Computed values

r²SCAN predicts that the (010) surface of Ca2VO4 (space group Pbam) (9.2 Å film) has a net spin moment of 0.14 Bohr magnetons per atom.
BEEF-vdW gives ordered Ta0.25Nb0.75Al3 (space group #10) a mean density of states in a window of roughly ±0.4 eV centred on EF of 0.176 states/eV per atom.
r²SCAN gives the (110) surface of HfZrAg (space group P4/mmm) (9.0 Å film) a surface energy of 1.94 J m-2.
HSE06 gives a (100)-oriented surface of HfTi2N (space group #65) (slab thickness = 9.1 Å) a calculated VBM–CBM gap of 0.00 eV.
GGA-PBEsol predicts that the neutral carbon vacancy (site 3 of 3) in Ta2W3C5 (space group #38) (30-atom supercell, elemental reference states) has a defect formation energy of 1.58 eV.
HISS gives a neutral Rh-on-Y antisite (site 1 of 2) in MgY3Ir2RhZn2 (space group Amm2) (36-atom cell) a mean density of states in a window of roughly ±0.4 eV centred on EF of 0.341 states/eV per atom.
LDA gives a free-standing 2D crystal of ordered Hf0.5Ti0.5S2 (space group #12) (3 layers thick) a conduction band minimum below the vacuum level of 5.94 eV.
SCAN+rVV10 predicts that an aluminum-for-indium substitution (next to 2 Sb and 2 Te) in AgIn3Sb2Te2 (space group #115) (site fraction 1/12) (remark: doubtful: it includes the strain energy of another functional's geometry) has an energy of substitution of -0.12 eV.
MVS gives a (010)-oriented surface of Ca3YZr2N6 (space group #12) (slab thickness = 15.1 Å) an electron work function of 3.86 eV.
HSE06 gives V4W3Cr (space group #123) a calculated VBM–CBM gap of 0.00 eV.
GGA-PBEsol gives a neutral Sn interstitial in AuSn3Sb (space group P1) (30-atom cell) a mean density of states in a window of roughly ±0.4 eV centred on EF of 0.456 states/eV per atom.
rVV10 gives ordered PtSe1.2Te0.8 (space group #164) a mean density of states in a window of roughly ±0.4 eV centred on EF of 0.384 states/eV per atom.
PBEsol+DMFT gives a thin film exposing the (100) face of BaPd2Sb2 (ca. 7 Å thick) a largest persistent d-electron local moment in the paramagnet of 0.040 μ_B, an instantaneous d-shell moment (maximum over sites) of 0.706 μ_B and a QP mass enhancement of 1.018.
r²SCAN predicts that Nb substituting for Zr in Zr6C2N (space group P-31m) (1 in 18) (remark: doubtful: the cells may differ in a second way, such as a distortion that only some of them made, so their differences needn't come from the stated change) has a mean density of states in a window of roughly ±0.4 eV centred on EF of 0.724 states/eV per atom.
HSE06 gives a ruthenium-for-titanium substitution in half-Heusler TiPtGe (site fraction 1/8) (remark: doubtful: it includes the strain energy of another functional's geometry) an energy of substitution of 4.15 eV.
DD-RSH-CAM gives Sb2Se2Te (space group R-3m) a calculated widest DOS gap near the Fermi level EF of 0.608 eV and a calculated energy separation between the highest filled and lowest empty states of 0.608 eV.
r²SCAN predicts that a platinum-for-copper substitution in Co3CuAl4 (space group #10) (site fraction 1/4) has an a-axis length of 4.094 Å, a unit-cell edge length b of 2.796 Å, a unit cell dimension c of 8.493 Å, a doped-site bond distance d_avg, averaged over the 12 nearest neighbours of 2.637 Å and a ΔV_atom/V_atom of 1.198 %.
r²SCAN predicts that a neutral niobium-on-ruthenium antisite defect in NbRuPt2 (space group #123) (supercell of 32 atoms) has a mean density of states in a window of roughly ±0.4 eV centred on EF of 0.598 states/eV per atom.
r²SCAN gives the (010) surface of Y2PdGe (space group Amm2) (7.7 Å film) a mean NN distance of 2.780 Å, a separation of the film's two opposite outermost atomic planes of 5.857 Å and a shortest nearest-neighbor distance of 2.523 Å.
GGA-PBEsol gives a (010)-oriented surface of KHO (space group #14) (slab thickness = 5.9 Å) a surface energy of 0.37 J m-2.
GGA-PBEsol gives VNi6Ge6 (space group #191) a bulk modulus of 170 GPa.
r²SCAN predicts that the neutral phosphorus vacancy in a sheet of AuPS2 (32-atom supercell, elemental reference states) has a defect formation energy of 0.97 eV.
HSE12s gives a (11-20)-oriented surface of KLaS2 (space group #166) (slab thickness = 10.6 Å) a calculated direct band gap of 3.011 eV.
SCAN+rVV10 predicts that MgLa2Ge2 (space group P4/mbm) has a mean density of states in a window of roughly ±0.4 eV centred on EF of 0.338 states/eV per atom.